Calculated properties

| crystal | system | theory | mixing enthalpy ΔH_mix with respect to Bi₂BrI₅ and Bi₂BrCl₅ in the same 2D structure [meV per atom] |
|---|---|---|---|
| Bi₂BrI₃Cl₂ | two-dimensional (2D) nanosheet | DFT-PBEsol | 4.642 |